Computed values

## Sc2SnSe (space group No. 166), at the lattice parameters of Sc2GeSe
r²SCAN results
lowest optical phonon frequency at Γ (imaginary shown as negative): 154.4 cm⁻¹

## rhombohedral barium bismuth oxide (space group No. 148), -1.6% strain applied along the [0001] axis
GGA-PBEsol results
lowest optical phonon frequency at Γ (imaginary shown as negative): 14.97 cm⁻¹